Ba3 Bi2 Sb4 (C2/m) was studied in r²SCAN+rVV10, where its Sb 5s orbital occupancy per atom equals 1.8, its band center ε_5s − EF of occupied Sb states equals -9.16 eV, its Sb 5p orbital occupancy per atom equals 3.8 and its band center ε_5p − EF of occupied Sb states equals -2.67 eV.
Within r2SCAN meta-GGA, B2 Ru2 Y1 (I4/mmm) is found to have an absorption cross section per unit volume of a small sphere in water from 400 to 700 nm of 14 μm²/μm³ and an absorption cross section per unit volume of a small sphere in water from 700 to 1350 nm of 8.8 μm²/μm³.
Within HSE06 hybrid DFT, Br8 K3 Ni1 Rb3 (R3̄m) is found to have a maximum absolute local magnetic moment on Ni (atomic-sphere integration) of 1.69 Bohr magnetons.
Within r2SCAN meta-GGA, Mo1 Nb1 V1 W1 (F4̄3m) is found to have a total DOS at the Fermi energy calculated with SOC of 0.73 per eV per atom.
C₁₆H₁₀Cl₂N₂O₄ (P2₁/c) was studied in r²SCAN+rVV10, where its m*_DOS (electrons) equals 5.7 m_e, its CB effective density of states at 300 K equals 3.4e+20 cm⁻³, its ΔE to next CB equals 0.00 eV, its mh equals 10 m_e, its hole DOS effective mass equals 9.5 m_e and its effective valence band density of states (300 K) equals 7.4e+20 cm⁻³.
Ag1 Si1 Sr1 (I4̄m2) was studied in r2SCAN meta-GGA, where its C11 equals 78.6 GPa, its C12 equals 28.6 GPa, its C13 equals 47.8 GPa, its C33 equals 86.2 GPa, its C44 equals 17.8 GPa and its C66 equals 26.1 GPa.
Ag1 Al3 (P1̄) was studied in r2SCAN meta-GGA, where its unscreened Drude plasma frequency ħω_p equals 8.33 eV, its minimum unscreened plasma energy over polarizations equals 7.94 eV, its lowest bulk plasmon energy equals 15.09 eV, its localised surface plasmon Q factor (−ε1/ε2) for 633 nm light equals 1.0, its solar absorptance αs (opaque) equals 17 % and its light transmittance τv of a 10 nm layer equals 13 %.
Cl6 Li2 Zr1 (P3̄1c) was studied in r²SCAN+rVV10, where its average electron effective mass equals 5.30 m_e.
H6 K2 O10 Se1 Te1 (C2/c) was studied in r2SCAN meta-GGA, where its pressure coefficient of the band gap dE_g/dP equals 61.5 meV/GPa, its calculated bandgap volume deformation potential αV equals -1.60 eV, its calculated aV (lowest direct gap) equals -2.39 eV and its modulus of hydrostatic compression equals 26.0 GPa.
Within HSE06 hybrid DFT, Cs3 Nb1 S3 Te1 (R3m) is found to have a calculated minimum direct energy gap of 3.09 eV, a calculated Eg (with SOC) of 2.91 eV and a calculated direct band gap with SOC of 2.91 eV.
Within r²SCAN+rVV10, Pu3 S8 Tl4 Zr1 (R3̄m) is found to have a density of states at the Fermi energy of 0.47 per eV per atom.
Within r2SCAN meta-GGA, Hf2RuGa3 (P63/mmc) is found to have a saturation magnetization of 0.072 T and a P(EF) of 39 %.
Li2 Np1 Sc1 Se4 (P2/m) was studied in r2SCAN meta-GGA, where its principal EFG component Vzz at the Sc site equals -0.68 ×10²¹ V/m², its Sc quadrupolar asymmetry parameter ηQ equals 0.67, its unsigned quadrupole coupling constant (QCC) of Sc equals 3.64 MHz and its max. NQR freq. (Sc) equals 0.743 MHz.
Within r²SCAN+rVV10, C11H19NO4 (P1) is found to have a C 2p orbital occupancy per atom of 2.7, an occupied C 2p band center relative to the valence band maximum of -4.50 eV, a H 1s orbital occupancy per atom of 0.7, an occupied H 1s band center relative to the valence band maximum of -4.63 eV, an O 2p orbital occupancy per atom of 4.6 and an occupied O 2p band center relative to the valence band maximum of -3.61 eV.
As1 Br1 Cd1 (P2₁/m) was studied in r²SCAN+rVV10, where its mean atoms-in-molecules (AIM) charge on Cd equals 0.76 e, its mean atoms-in-molecules (AIM) charge on As equals -0.23 e and its mean atoms-in-molecules (AIM) charge on Br equals -0.52 e.
Mo15 V1 (Cmmm) was studied in r2SCAN meta-GGA, where its V/N equals 15.5 A^3/atom.